{"formula": "SrBaO4", "sg": "Cmmm, #65", "xc": "SOGGA", "remark": "doubtful: it includes the strain energy of another functional's geometry", "energy of mixing from BaO2 and SrO2 in the I4/mmm structure [meV/atom]": 25.40}
{"formula": "Al2IrLa", "sg": "R3m, #160", "xc": "HISS+SOC", "calculated band gap [eV]": 0.00}
{"formula": "InCoRhSc", "sg": "F-43m, #216", "case": "(110) slab, 4.4 Å film", "xc": "r2SCAN", "surface energy [J/m2]": 1.57}
{"formula": "BaZn", "sg": "Pm-3m", "case": "(110) surface, 22.6 Å film", "xc": "r2SCAN", "work function [eV]": 2.47}
{"formula": "TiSi2", "sg": "C2/c, #15", "case": "point defect Mo_{Si} (12-fold site), 1 in 20", "xc": "SCAN+rVV10", "density of states within about 0.4 eV of the Fermi level [states/eV per atom]": 0.357}
{"formula": "AgMg3Sr4", "sg": "P4/mmm, #123", "case": "(110) slab, 8.6 Å film", "xc": "r²SCAN+rVV10", "surface energy [J/m2]": 0.62}
{"formula": "CuSr", "sg": "R-3m, #166", "case": "(11-20) slab, 6.4 Å film", "xc": "r2SCAN", "calculated band gap [eV]": 0.00}
{"formula": "1T-Ta2CS2", "xc": "rVV10", "density of states within about 0.2 eV of the Fermi level [states/eV per atom]": 0.266}
{"formula": "GeSiC", "sg": "P-3m1", "case": "neutral Si-on-C antisite, 24-atom cell, from the pure elements", "xc": "r2SCAN", "formation energy [eV]": -0.49}
{"formula": "CaZrSi2O7", "sg": "C2", "case": "Sb substituting for Si, 1 in 6", "xc": "r2SCAN", "substitution energy [eV]": 6.75}
{"formula": "Pd2LaSrAs2", "sg": "P-3m1, #164", "case": "(11-20) slab, 4.3 Å film", "xc": "PBEsol", "density of states within about 0.2 eV of the Fermi level [states/eV per atom]": 1.316}
{"formula": "CdGeAs2", "sg": "Fdd2, #43", "xc": "PET-MAD-S 1.6 (machine-learned potential)", "volume [Å³/atom]": 25.3}